DFT results

Nb4MoSb2Te2 (C2/m) by r2SCAN+rVV10 => enthalpy of formation -0.34 eV per atom
CaHTeI (Pmn21) by r2SCAN+rVV10 => enthalpy of formation -1.07 eV per atom
KAgS (Cmcm) by hybrid DFT (HSE06) => enthalpy of formation -0.76 eV per atom
NdN (Fm-3m) by DFT (r2SCAN) => enthalpy of formation -1.60 eV per atom [expt.: formation enthalpy = -73 kcal/mol, or -1.58 eV/atom (NaCl type)]
Li2NiC (P6/mmm) by r2SCAN+rVV10 => enthalpy of formation 0.15 eV per atom
RbSbCl2F4 (C2/m) by DFT (r2SCAN) => enthalpy of formation -2.27 eV per atom
TlThTe (P4/nmm) by DFT-PBEsol => enthalpy of formation -0.74 eV per atom
Li2PdP2 (I41/amd) by DFT-PBEsol => enthalpy of formation -0.54 eV per atom
CaIr2In7 (I4/mmm) by DFT (r2SCAN) => enthalpy of formation -0.35 eV per atom
half-Heusler TiPtSn by DFT (r2SCAN) => enthalpy of formation -0.94 eV per atom
La3Mg2Si4B6 (Amm2) by DFT (r2SCAN) => enthalpy of formation -0.59 eV per atom
MgCN2 (I-42d) by r2SCAN+rVV10 => enthalpy of formation -0.25 eV per atom [expt.: MgCN2 (R-3m): formation enthalpy = -60.3 kcal/mol (298 K)]